Simulation summary

| Formula | Space group | Theory | Unscreened intraband plasma energy [eV] | Smallest principal Drude plasma energy ħω_p [eV] | Energy of the lowest plasmon mode [eV] | LSPR quality factor −ε′/ε″ (λ = 633 nm) | Percentage of solar radiation absorbed by an opaque slab [%] | T_vis of a 10 nm film [%] |
|---|---|---|---|---|---|---|---|---|
| Ta6W2Mo | C2/m | DFT-r2SCAN | 6.32 | 5.44 | 23.33 | 0.04 | 35 | 23 |